Calculations on YPd₅Al₂(100) in I4/mmm with r²SCAN yield a work function φ of 4.31 eV.
With r2SCAN+rVV10, we obtain for A15 Nb₃Te(221) a surface formation energy of 2.11 J/m^2.
Calculations on Nb₄WSi₃(110) in I4/mcm with r²SCAN yield a work function φ of 4.52 eV.
Calculations on CsNa₂AuS₂ in Pnnm with an optimally tuned hybrid (PBE-based) yield an optimally tuned short-range exact-exchange fraction of 35.8 % and a position variance ⟨r²⟩ − ⟨r⟩² of the tuning Wannier function of 3.01 Å².
Calculations on Ho₃CuSi₂ in Pnma with r²SCAN (remark: 4f moments left out) yield a total magnetic moment per atom of 0.00 μB/atom.
With r2SCAN+U, we obtain for Ba8LaCr7F40 in P1 (remark: the magnetic order is undecided) a total magnetic moment per atom of 0.05 μB/atom.
With RPBE, we obtain for CoNiAl₂(102) in P4/mmm a RPBE molecular adsorption energy of N₂ of -0.31 eV.
Calculations on CuGeAsS in R3m with r²SCAN yield a bulk modulus B of 76 GPa.
With HSEsol, we obtain for Rb8Na16TaSb7Se32 in I-42m a theoretical Eg of 2.59 eV.
With r2SCAN+rVV10, we obtain for InAsSe in P2₁/m an enthalpy of formation of -0.43 eV atom⁻¹.
With r²SCAN, we obtain for HfNbSi in I4/mmm an enthalpy of formation of -0.74 eV atom⁻¹.
Calculations on Ca₄Ni₂CuC₅ in C2/m with r²SCAN yield a crystallographic density Dx of 3.52 g cm⁻³, an energy relative to competing phases of 24 meV per atom, a cohesive energy Ec of 5.20 eV atom⁻¹ and a density of states at the Fermi level of 0.18 per eV per atom.